1. dried amorphous SiO2, with strained, exposed Si and 1.4 free OH per nm², surface O atom (bonded to 2 Si, and to Al of the adsorbate; 0.4 Å below the adsorbate-free surface's top heavy atom) beside intact adsorbed AlMe3, coverage 0.69 per nm²: HSE06 ΔSCF on r2SCAN+rVV10 geometries (remark: its lab check passed, but had no case like this; one small patch, and a learned potential made the glass; the surface is metastable, as it has a lower form; partly dissociated, with a bond stretched by over 18%; at best metastable, as a reacted form is lower) BE(O 1s) relative to E_vac of the surface prior to adsorption (single-line experimental calibration) 538.47 eV, O 1s binding energy shift relative to the substrate peak 0.31 eV
2. monoclinic HfO2(-111) hydroxylated to 2.3 bridged and 2.3 terminal OH groups/nm², surface O atom (bonded to 2 H and Hf; donating an H bond to O; 0.4 Å above the adsorbate-free surface's top heavy atom) beside reacted EtCOOH (split into C3H5O2 (on Hf) and H (on O)), surface concentration Γ = 0.76 nm⁻²: HSE06 ΔSCF on r2SCAN+rVV10 geometries (remark: its lab check passed, but had no case like this; other products may be lower) BE(O 1s) relative to E_vac of the surface prior to adsorption (single-line experimental calibration) 538.49 eV, O 1s binding energy shift relative to the substrate peak 3.29 eV